Simulation summary

PBEsol ΔSCF on r2SCAN+rVV10 geometries predicts that a surface C atom (bonded to 3 H, and to F of the adsorbate; 0.9 Å below the adsorbate-free surface's top heavy atom) beside reacted F2 (split into F (on Si) and CH3F (with CH3 from the slab, with no bond to the surface)) on α-cristobalite SiO2(101) with OSiMe3 and OH coverages of 2.4 and 2.4 nm⁻² (coverage 0.61 × 10¹⁴ cm⁻²) (remark: its lab check passed, but had no case like this; one of several forms of this termination; other products may be lower) has a C 1s binding energy (referenced to the vacuum level of the adsorbate-free surface, calibrated to one measured line) of 291.99 eV.